Calculated properties

protolysis of Co(acac)2 by HI in the gas phase, giving Co(acac)I and Hacac, Hacac: acetylacetone (enol), acac: acetylacetonate
functional: PBE0-D3(BJ)//ωB97X-D3(BJ)
remark: the same calculation in ωB97M-V missed its lab check on activation energies; the saddle lies below the separated products
transition-state enthalpy relative to the free reactants at 298 K for the quartet pathway: -15.5 kJ/mol

the gas-phase protolysis MoI4 + CH3OH → Mo(CH3O)I3 + HI
functional: ωB97M-V//ωB97X-D3(BJ)
remark: this method missed its lab check on activation energies
activation enthalpy at 298 K relative to the separated reactants on the triplet surface: 21.0 kJ/mol

gas-phase oxidative addition of CH4 to MoBr4 to form MoH(CH3)Br4
functional: PBE0-D3(BJ)//ωB97X-D3(BJ)
remark: the same calculation in ωB97M-V missed its lab check on activation energies
activation enthalpy ΔH‡ at 298 K for the singlet pathway from isolated reactants: 202.4 kJ/mol

protonolysis reaction RuCl3F(g) + HF(g) → RuCl2F2(g) + HCl(g)
functional: PBE0-D3(BJ)//ωB97X-D3(BJ)
remark: the same calculation in ωB97M-V missed its lab check on activation energies; the saddle lies below the separated products; a ground state's spin is unsure
activation enthalpy at 298 K (from separated reactants, quintet path): 12.6 kJ/mol

abstraction (EtCp)Rh(CO)2 + OH → Rh(cyclo[C(CH2CH2)CHCHCHCH])(CO)2 + H2O in the gas phase
functional: PW6B95-D3(BJ)//ωB97X-D3(BJ)
remark: the same calculation in ωB97M-V missed its lab check on activation energies
doublet TS enthalpy relative to isolated reactants (T = 298 K): -14.8 kJ/mol

the gas-phase protolysis Ta(CH3O)5 + N2H4 → Ta(NH2NH)(CH3O)4 + CH3OH
functional: r2SCAN-D4//ωB97X-D3(BJ)
remark: the same calculation in ωB97M-V missed its lab check on activation energies; the saddle lies below the separated products
activation enthalpy ΔH‡ at 298 K for the singlet pathway from isolated reactants: -0.9 kJ/mol

gas-phase reaction MoOCl4 + Si(CH3)(OSiH3)3 → Mo(OSi(OSiH3)3)(CH3)Cl4, second reactant: a molecular model of a methyl; surface modeled: a low-k organosilicate
functional: r2SCAN-D4//ωB97X-D3(BJ) (ωB97X-V for some structures)
remark: not checked against measurements; a lower saddle may exist
activation enthalpy ΔH‡ at 298 K for the singlet pathway from isolated reactants: 195.9 kJ/mol

gas-phase ligand exchange between Pt(CH3)2(CO)2 and AlH3 to form PtH(CH3)(CO)2 and AlH2(CH3)
functional: PBE0-D3(BJ)//ωB97X-D3(BJ)
remark: not checked against measurements; a lower saddle may exist
activation enthalpy ΔH‡ at 298 K for the singlet pathway from isolated reactants: -39.0 kJ/mol